Compound, Space group, Functional, Wulff-shape surface energy Σγ_hkl A_hkl/ΣA_hkl [J/m2], Largest {hkl} Wulff area fraction [%], Wulff shape flatness, Degree of elongation of the equilibrium particle shape, Sphericity of the Wulff shape, Energy of formation for a particle 5 nanometres in size [eV/atom]
Mg3PdCu, P213, r2SCAN+rVV10, 1.189, 30, 1, 1, 0.98, -0.104